Calculated properties

β-silicon nitride in P63/m, #176, Os at the Si position, net spin 1 μB at charge +1 and 0 μB at charge 0 by DD-r2SCAN (remark: from an extrapolated curve; such barriers missed their lab check, and real ones can be far lower) -> classical capture barrier from the configuration-coordinate curves (hole capture at charge 0) 0.71 eV
m-hafnia, complex of C at the O position and H in an interstitial position, on the O site with 3 Hf neighbours at a mean 2.08 Å, net spin 1 μB at charge +2 and 0 μB at charge +1 by HSE06 (remark: it has rearranged away from the named sites; one charge is never the lowest (negative U); the host also self-traps holes; such barriers missed their lab check, and real ones can be far lower) -> classical capture barrier from the configuration-coordinate curves (hole capture at charge +1) 0.39 eV, Marcus capture barrier (hole capture at charge +1) 0.38 eV
wurtzite GaN in P63mc, Sc on Ga's site next to a vacancy of Ga, net spin 2 μB at charge +1 and 3 μB at charge 0 by r²SCAN (remark: may be a broken-symmetry spin state; the spin is unsure; the pair isn't bound at some charges; one charge would lose its carrier to a band; such barriers missed their lab check, and real ones can be far lower) -> classical capture barrier from the configuration-coordinate curves (hole capture at charge 0) 0.11 eV, Marcus capture barrier (hole capture at charge 0) 0.11 eV
silicon, Fe in an interstitial position, net spin 3 μB at charge +1 and 2 μB at charge 0 by HSE06 (remark: this level is far from its measurements; such barriers missed their lab check, and real ones can be far lower) -> classical capture barrier from the configuration-coordinate curves (electron capture at charge +1) 0.25 eV, Marcus capture barrier (electron capture at charge +1) 0.21 eV, Marcus capture barrier (hole capture at charge 0) 1.02 eV